First-principles data

formula	system	theory	Rh–N internuclear separation for the new bond in the first-listed product [Å]	Rh-N Mayer BO (bond formed, product 1)	net atomic charge of Rh in the first product by Hirshfeld partitioning [e]	r_H–O (new bond in product 2) [Å]	H–O Mayer bond order in the second product (new bond)
the gas-phase protolysis Rh(acac)(cod) + HN(CH3)2 → Rh(N(CH3)2)(cod) + Hacac	Hacac: acetylacetone (enol), acac: acetylacetonate, cod: 1,5-cyclooctadiene	ωB97X-D3(BJ)	1.93	0.72	0.35	1.01	0.86